Computed values

## low-density a-InGaZnO$_4$ (ρ = 5.53 g/cm³), Zn atom (bonded to 4 O; 3.44 Å from the defect) at interstitial H (charge -1; as H on metal; nearest metals Zn at 1.7 Å, In at 1.9 Å, Zn at 2.9 Å, In at 2.9 Å and In at 3.4 Å)
r²SCAN results
remark: such values missed their lab check; a learned potential made the glass; usually not the lowest form at this charge
QCC C_Q for Zn-67: 28.1 MHz
electric field gradient asymmetry parameter: 0.29

## non-crystalline In-Zn oxide of metal composition In:Zn = 1:3, Zn atom (bonded to 4 O; 3.50 Å from the defect) at an O vacancy holding one H (charge +1; as H on metal; the missing O was bonded to 1 In and 3 Zn; nearest metals In at 1.9 Å, Zn at 2.0 Å, Zn at 2.0 Å, Zn at 2.3 Å and Zn at 3.4 Å)
LAK on r2SCAN geometries results
remark: such values missed their lab check; a learned potential made the glass; includes a lasting rearrangement of the glass; the sign means little, as η is near 1
QCC C_Q for Zn-67: 10.1 MHz

## amorphous indium gallium zinc oxide with an atomic ratio of In:Ga:Zn = 1:1:4, Zn atom (bonded to 5 O; 3.82 Å from the defect) at an O vacancy (charge 0; the missing O was bonded to 2 Ga and 1 Zn; nearest metals Ga at 1.4 Å, Ga at 1.6 Å, Zn at 1.7 Å, Ga at 3.1 Å and Ga at 3.5 Å)
LAK on r2SCAN geometries results
remark: such values missed their lab check; a learned potential made the glass
QCC C_Q for Zn-67: 29.6 MHz

## non-crystalline In-Zn oxide of metal composition In:Zn = 1:1, Zn atom (bonded to 4 O; 3.52 Å from the defect) at an O vacancy holding one H (charge +1; as H on metal; the missing O was bonded to 1 In and 3 Zn; nearest metals Zn at 1.7 Å, In at 2.2 Å, Zn at 2.4 Å, Zn at 2.5 Å and In at 3.3 Å)
HSE06 on r2SCAN geometries results
remark: such values missed their lab check; a learned potential made the glass
QCC C_Q for Zn-67: 22.1 MHz

## amorphous indium gallium zinc oxide with an atomic ratio of In:Ga:Zn = 2:1:1, Zn atom (bonded to 4 O at 1.95 to 2.26 Å), defect-free, quenched sample 3
r2SCAN with semicore states results
remark: such values missed their lab check; a learned potential made the glass
QCC C_Q for Zn-67: 23.6 MHz

## non-crystalline Ga-Zn oxide of metal composition Ga:Zn = 1:2, Zn atom (bonded to 4 O; 3.22 Å from the defect) at interstitial H (charge -1; as a hydroxyl; nearest metals Zn at 2.5 Å, Zn at 2.7 Å, Zn at 2.8 Å, Ga at 2.9 Å and Ga at 3.0 Å)
r²SCAN results
remark: such values missed their lab check; a learned potential made the glass; it may ionize in a larger cell; metals trap two of the electrons, and in HSE06 such forms are almost never as stable as charge +1
QCC C_Q for Zn-67: 17.7 MHz
electric field gradient asymmetry parameter: 0.58

## amorphous indium gallium zinc oxide with an atomic ratio of In:Ga:Zn = 3:1:2, Zn atom (bonded to 5 O; 3.74 Å from the defect) at an O vacancy holding one H (charge +1; as H on metal; the missing O was bonded to 2 In, 1 Ga and 1 Zn; nearest metals In at 2.0 Å, In at 2.2 Å, Ga at 2.3 Å, Zn at 2.9 Å and Ga at 3.3 Å)
LAK on r2SCAN geometries results
remark: such values missed their lab check; a learned potential made the glass
QCC C_Q for Zn-67: 14.1 MHz

## amorphous indium gallium zinc oxide with an atomic ratio of In:Ga:Zn = 1:1:2, Zn atom (bonded to 4 O and 1 H; to 4 O without the defect; 1.87 Å from the defect) at an O vacancy holding one H (charge -1; as H on metal; the missing O was bonded to 1 Ga and 2 Zn; nearest metals Zn at 1.6 Å, Zn at 1.9 Å, Ga at 2.0 Å, Zn at 2.9 Å and Ga at 3.3 Å)
HSE06 on r2SCAN geometries results
remark: such values missed their lab check; a learned potential made the glass; it may ionize in a larger cell; metals trap two of the electrons, and in HSE06 such forms are almost never as stable as charge +1
QCC C_Q for Zn-67: 28.5 MHz